Crystal	Case	Theory	Remark	Result
H-terminated Si(100)-(2×1) (one H per dimer atom)	C atom (in C2H5; bonded to 2 H and C, and to Si of the surface) of reacted C2H4 (turned into C2H5 (with H from the slab, on Si)), surface concentration Γ = 0.85 nm⁻²	PBEsol ΔSCF on r2SCAN+rVV10 geometries	other products may be lower	core-level C 1s binding energy (from the vacuum level of the adsorbate-free surface, calibrated to one measured line) 288.83 eV
gas-phase dissociative ionization e⁻ + GaHMeCl → GaMeCl + H⁺ + 2 e⁻	-	CCSD(T)//ωB97X-D3(BJ)	not checked against measurements	thermochemical threshold energy at 0 K 16.96 eV